DFT results

When Fe6NbTi5 (Immm) is calculated with SevenNet-l3i5 (machine-learned potential) (remark: without LO-TO splitting), the highest Γ-point phonon frequency is 272 cm⁻¹.